an interstitial O2 molecule in amorphous InGaZnO4 of low density (5.53 g/cm³), charge -1, as a superoxide ion, with O bonded to Ga at 2.13 Å, and O bonded to In at 2.33 Å; r2SCAN (remark: a learned potential made the glass); O–O bond distance 1.320 Å; highest harmonic LVM wavenumber of the defect in a rigid host 1192 cm-1; ⟨q_Bader⟩ of those O atoms -0.38 e